Simulation summary

[r2SCAN] Mo2O5Cl2 in Cmc21: shear modulus of elasticity = 12 GPa, Young's modulus = 28 GPa